DFT results

According to PBEsol, Ga5AlPN5 (Cm) has a ΔH$_{mix}$ relative to Ga$_5$AlN$_6$ (Cm) and Ga$_5$AlP$_6$ (Cm) of 137.0 meV/atom.